Simulation summary

| Formula | Symmetry | Functional | Result |
|---|---|---|---|
| SrPbCdO2Br2 | #8 | DFT-r2SCAN | single-axis rms displacement u_rms (Sr, 298 K) 0.115 Å; single-axis rms displacement u_rms (Pb, 298 K) 0.108 Å; single-axis rms displacement u_rms (Cd, 298 K) 0.129 Å; single-axis rms displacement u_rms (O, 298 K) 0.110 Å; single-axis rms displacement u_rms (Br, 298 K) 0.134 Å |
| ZnIrTaO6 | P42nm | DFT-r2SCAN | single-axis rms displacement u_rms (Zn, 298 K) 0.078 Å; single-axis rms displacement u_rms (Ir, 298 K) 0.052 Å; single-axis rms displacement u_rms (Ta, 298 K) 0.063 Å; single-axis rms displacement u_rms (O, 298 K) 0.075 Å |
| AlCrSe3 | #62 | DFT-r2SCAN | single-axis rms displacement u_rms (Al, 298 K) 0.104 Å; single-axis rms displacement u_rms (Cr, 298 K) 0.091 Å; single-axis rms displacement u_rms (Se, 298 K) 0.099 Å |
| Hf2Pd2GaSb | #122 | DFT-r2SCAN | single-axis rms displacement u_rms (Hf, 298 K) 0.067 Å; single-axis rms displacement u_rms (Pd, 298 K) 0.070 Å; single-axis rms displacement u_rms (Ga, 298 K) 0.077 Å; single-axis rms displacement u_rms (Sb, 298 K) 0.068 Å |
| inverse spinel copper(II) gallate | #74 | DFT-r2SCAN | single-axis rms displacement u_rms (Cu, 298 K) 0.068 Å; single-axis rms displacement u_rms (Ga, 298 K) 0.062 Å; single-axis rms displacement u_rms (O, 298 K) 0.070 Å |
| ZrPdSi | #62 | DFT-r2SCAN | single-axis rms displacement u_rms (Zr, 298 K) 0.061 Å; single-axis rms displacement u_rms (Pd, 298 K) 0.066 Å; single-axis rms displacement u_rms (Si, 298 K) 0.067 Å |
| K3Ca2UTe6 | C2/m | r2SCAN+rVV10 | single-axis rms displacement u_rms (K, 298 K) 0.147 Å; single-axis rms displacement u_rms (Ca, 298 K) 0.122 Å; single-axis rms displacement u_rms (U, 298 K) 0.098 Å; single-axis rms displacement u_rms (Te, 298 K) 0.117 Å |
| HfF4 | P21/c | DFT-r2SCAN | single-axis rms displacement u_rms (Hf, 298 K) 0.059 Å; single-axis rms displacement u_rms (F, 298 K) 0.093 Å |
| barium nickel pyrophosphate (BaNiP2O7) | #2 | r2SCAN+U | single-axis rms displacement u_rms (Ba, 298 K) 0.091 Å; single-axis rms displacement u_rms (Ni, 298 K) 0.085 Å; single-axis rms displacement u_rms (P, 298 K) 0.078 Å; single-axis rms displacement u_rms (O, 298 K) 0.100 Å |
| YIrAl | #62 | DFT-r2SCAN | single-axis rms displacement u_rms (Y, 298 K) 0.081 Å; single-axis rms displacement u_rms (Ir, 298 K) 0.079 Å; single-axis rms displacement u_rms (Al, 298 K) 0.084 Å |
| BaWTeO5F2 | #14 | DFT-r2SCAN | single-axis rms displacement u_rms (Ba, 298 K) 0.121 Å; single-axis rms displacement u_rms (W, 298 K) 0.093 Å; single-axis rms displacement u_rms (Te, 298 K) 0.093 Å; single-axis rms displacement u_rms (O, 298 K) 0.121 Å; single-axis rms displacement u_rms (F, 298 K) 0.131 Å |
| Ca2MnAs2 | Cmc21 | DFT-r2SCAN | single-axis rms displacement u_rms (Ca, 298 K) 0.106 Å; single-axis rms displacement u_rms (Mn, 298 K) 0.098 Å; single-axis rms displacement u_rms (As, 298 K) 0.095 Å |
| Sr2YFeO5 | #36 | r2SCAN+U | single-axis rms displacement u_rms (Sr, 298 K) 0.084 Å; single-axis rms displacement u_rms (Y, 298 K) 0.070 Å; single-axis rms displacement u_rms (Fe, 298 K) 0.073 Å; single-axis rms displacement u_rms (O, 298 K) 0.088 Å |
| HfNiSi | Pnma | DFT-r2SCAN | single-axis rms displacement u_rms (Hf, 298 K) 0.057 Å; single-axis rms displacement u_rms (Ni, 298 K) 0.067 Å; single-axis rms displacement u_rms (Si, 298 K) 0.063 Å |
| NaScCl4 | #60 | r2SCAN+rVV10 | single-axis rms displacement u_rms (Na, 298 K) 0.162 Å; single-axis rms displacement u_rms (Sc, 298 K) 0.127 Å; single-axis rms displacement u_rms (Cl, 298 K) 0.155 Å |
| Zn2Ge3O8 | #12 | DFT-r2SCAN | single-axis rms displacement u_rms (Zn, 298 K) 0.077 Å; single-axis rms displacement u_rms (Ge, 298 K) 0.062 Å; single-axis rms displacement u_rms (O, 298 K) 0.072 Å |
| Na3ScBr6 | #163 | r2SCAN+rVV10 | single-axis rms displacement u_rms (Na, 298 K) 0.179 Å; single-axis rms displacement u_rms (Sc, 298 K) 0.146 Å; single-axis rms displacement u_rms (Br, 298 K) 0.173 Å |
| LaRhSi2 | Cmcm | DFT-r2SCAN | single-axis rms displacement u_rms (La, 298 K) 0.075 Å; single-axis rms displacement u_rms (Rh, 298 K) 0.083 Å; single-axis rms displacement u_rms (Si, 298 K) 0.091 Å |
| Sr2SnSbAs | #11 | r2SCAN+rVV10 | single-axis rms displacement u_rms (Sr, 298 K) 0.124 Å; single-axis rms displacement u_rms (Sn, 298 K) 0.123 Å; single-axis rms displacement u_rms (Sb, 298 K) 0.126 Å; single-axis rms displacement u_rms (As, 298 K) 0.120 Å |
| MgRuSbO6 | P42nm | DFT-r2SCAN | single-axis rms displacement u_rms (Mg, 298 K) 0.068 Å; single-axis rms displacement u_rms (Ru, 298 K) 0.050 Å; single-axis rms displacement u_rms (Sb, 298 K) 0.052 Å; single-axis rms displacement u_rms (O, 298 K) 0.073 Å |
| actinium bromide (AcBr3) | #176 | r2SCAN+rVV10 | single-axis rms displacement u_rms (Ac, 298 K) 0.105 Å; single-axis rms displacement u_rms (Br, 298 K) 0.118 Å |
| Pt3CrO8 | P63mc | DFT-r2SCAN | single-axis rms displacement u_rms (Pt, 298 K) 0.053 Å; single-axis rms displacement u_rms (Cr, 298 K) 0.059 Å; single-axis rms displacement u_rms (O, 298 K) 0.071 Å |
| Ga4As3N | #215 | DFT-r2SCAN | single-axis rms displacement u_rms (Ga, 298 K) 0.085 Å; single-axis rms displacement u_rms (As, 298 K) 0.080 Å; single-axis rms displacement u_rms (N, 298 K) 0.079 Å |
| gallium phosphite (Ga2(HPO3)3) | #176 | DFT-r2SCAN | single-axis rms displacement u_rms (Ga, 298 K) 0.094 Å; single-axis rms displacement u_rms (H, 298 K) 0.163 Å; single-axis rms displacement u_rms (P, 298 K) 0.086 Å; single-axis rms displacement u_rms (O, 298 K) 0.111 Å |
| Y2NCl3 | #60 | DFT-r2SCAN | single-axis rms displacement u_rms (Y, 298 K) 0.084 Å; single-axis rms displacement u_rms (N, 298 K) 0.085 Å; single-axis rms displacement u_rms (Cl, 298 K) 0.126 Å |
| wadsleyite (magnesium orthosilicate) | #74 | DFT-r2SCAN | single-axis rms displacement u_rms (Mg, 298 K) 0.065 Å; single-axis rms displacement u_rms (Si, 298 K) 0.053 Å; single-axis rms displacement u_rms (O, 298 K) 0.064 Å |
| potassium hexachlorocadmate (K4CdCl6) | #167 | r2SCAN+rVV10 | single-axis rms displacement u_rms (K, 298 K) 0.159 Å; single-axis rms displacement u_rms (Cd, 298 K) 0.122 Å; single-axis rms displacement u_rms (Cl, 298 K) 0.146 Å |
| PbCu(SO4)(OH)2 | P21/m | r2SCAN+rVV10 | single-axis rms displacement u_rms (Pb, 298 K) 0.128 Å; single-axis rms displacement u_rms (Cu, 298 K) 0.099 Å; single-axis rms displacement u_rms (H, 298 K) 0.154 Å; single-axis rms displacement u_rms (S, 298 K) 0.099 Å; single-axis rms displacement u_rms (O, 298 K) 0.124 Å |
| NiRhAs | P4/nmm | DFT-r2SCAN | single-axis rms displacement u_rms (Ni, 298 K) 0.073 Å; single-axis rms displacement u_rms (Rh, 298 K) 0.076 Å; single-axis rms displacement u_rms (As, 298 K) 0.067 Å |
| Sr2GdBiO6 | #14 | DFT-r2SCAN | single-axis rms displacement u_rms (Sr, 298 K) 0.089 Å; single-axis rms displacement u_rms (Gd, 298 K) 0.066 Å; single-axis rms displacement u_rms (Bi, 298 K) 0.057 Å; single-axis rms displacement u_rms (O, 298 K) 0.096 Å |
| SrCaSi | #62 | DFT-r2SCAN | single-axis rms displacement u_rms (Sr, 298 K) 0.118 Å; single-axis rms displacement u_rms (Ca, 298 K) 0.107 Å; single-axis rms displacement u_rms (Si, 298 K) 0.104 Å |
| LaAuIn | #189 | DFT-r2SCAN | single-axis rms displacement u_rms (La, 298 K) 0.092 Å; single-axis rms displacement u_rms (Au, 298 K) 0.101 Å; single-axis rms displacement u_rms (In, 298 K) 0.096 Å |